Within r²SCAN+U, Mn$_{2}$Sn$_{3}$O$_{8}$ (space group C2/m, monoclinic) is found to have a Sn–O nearest-neighbor distance of 2.03 Å and a Mn–O nearest-neighbor distance of 2.06 Å.
SrLa$_{3}$Rh$_{8}$ (space group R3m, rhombohedral) was studied in r2SCAN, where its average volume of strontium atoms by Bader partitioning equals 16.0 Å³, its average volume of lanthanum atoms by Bader partitioning equals 19.7 Å³ and its average volume of rhodium atoms by Bader partitioning equals 18.7 Å³.
KBN$_{2}$H$_{6}$ (space group P2$_{1}$, monoclinic) was studied in r²SCAN+rVV10, where its elastic tensor component C$_{11}$ equals 42.5 GPa, its elastic tensor component C$_{12}$ equals 13.7 GPa, its elastic tensor component C$_{13}$ equals 10.8 GPa, its elastic tensor component C$_{22}$ equals 37.2 GPa, its elastic tensor component C$_{23}$ equals 16.6 GPa and its elastic tensor component C$_{33}$ equals 18.1 GPa.
Co$_{2}$PdPtSi$_{2}$ (space group P4mm, tetragonal) was studied in r2SCAN, where its real part of the dielectric function at 633 nm equals 11 and its imaginary part of the dielectric function at 633 nm equals 16.
Sc$_{2}$SnS (space group R3m, rhombohedral) was studied in r2SCAN, where its DOS at E$_{F}$ equals 0.56 per eV per atom.
Li2CePuF8 (space group I-4) was studied in r²SCAN+U, where its electron density-of-states effective mass equals 35 m0, its conduction band effective density of states N$_{c}$ at room temperature equals 5.2e+21 cm⁻³, its splitting between the lowest CB and the next like-spin CB equals 0.19 eV, its energy separation to the opposite-spin conduction band minimum equals 1.53 eV, its effective hole mass for density of states calculations equals 33 m0 and its effective density of states in the valence band at room temperature equals 4.8e+21 cm⁻³.
Within r²SCAN+U, K$_{6}$CuSi$_{2}$O$_{8}$ (space group P-1, triclinic) is found to have an enthalpy of formation of -2.26 eV/atom.
HgTeO$_{3}$ (space group P-1, triclinic) was studied in r²SCAN shifted to the HSE06 gap, where its refractive index at 589 nm at 46° to the c axis equals 2.21, its index of refraction at 42° to the b-axis for a wavelength of 589 nm equals 2.22 and its n (λ = 589 nm, E at 26° to a) equals 2.25.
Sr$_{3}$LaCu$_{4}$O$_{8}$ (space group Pmc2$_{1}$, orthorhombic) was studied in HSE06, where its theoretical direct band gap equals 2.56 eV.
CsRbSr2Bi2 (space group P4mm) was studied in r²SCAN shifted to the HSE06 gap+SOC, where its refractive index extrapolated to infinite wavelength equals 2.63, its electronic part of the relative permittivity (ε$_{el}$) equals 6.92, its index of refraction at 589 nm equals 3.28, its double refraction at long wavelengths equals 0.018, its birefringence at 589 nm equals 0.133 and its energy at which direct absorption first reaches 1 per micrometre equals 1.33 eV.
Ca(HSeO4)2·H2O (space group P21/c) was studied in r²SCAN+rVV10, where its average volume of calcium atoms by Bader partitioning equals 11.6 Å³, its average volume of hydrogen atoms by Bader partitioning equals 1.6 Å³, its average volume of selenium atoms by Bader partitioning equals 8.0 Å³ and its average volume of oxygen atoms by Bader partitioning equals 15.4 Å³.
Within r2SCAN, Ca$_{2}$YPt$_{3}$ (space group Cmmm, orthorhombic) is found to have a G of 35.9 GPa, a Young's modulus of 94.3 GPa, a Poisson's ratio ν of 0.31, a calculated density of 9.95 g/cc, a bulk modulus of 84.8 GPa and an elastic anisotropy (universal index) of 0.01.
Sc$_{3}$Ga$_{2}$Al$_{4}$ (space group C2/m, monoclinic) was studied in r2SCAN, where its number of electrons in occupied 3p states per Al atom equals 2.3 and its centroid of the occupied Al 3p PDOS (E$_{F}$ = 0) equals -3.38 eV.
Y5Sc4Ga4 (space group I4/m) was studied in r2SCAN, where its elastic tensor component C$_{11}$ equals 68.6 GPa, its elastic tensor component C$_{12}$ equals 45.4 GPa, its elastic tensor component C$_{13}$ equals 54.8 GPa, its elastic tensor component C$_{33}$ equals 99.2 GPa, its elastic tensor component C$_{44}$ equals 55.7 GPa and its elastic tensor component C$_{66}$ equals 33.5 GPa.
CaFe2AsP (space group I4mm) was studied in r2SCAN, where its electric field gradient V$_{zz}$ at Ca equals 0.55 ×10²¹ V/m², its Ca quadrupolar asymmetry parameter η$_{Q}$ equals 1, its size of the Ca NMR quadrupolar coupling C$_{Q}$ equals 0.539 MHz, its highest-frequency Ca NQR line equals 0.103 MHz, its electric field gradient V$_{zz}$ at Fe equals 2.98 ×10²¹ V/m² and its Fe quadrupolar asymmetry parameter η$_{Q}$ equals 0.77.
Within r²SCAN+U, LuTiO$_{3}$ (space group Cc, monoclinic) is found to have an effective density of states in the valence band at room temperature of 1.1e+21 cm⁻³, a spacing between the uppermost valence band and the next one of like spin of 0.00 eV and an energy spacing ΔE between the α- and β-spin valence-band tops of 0.34 eV.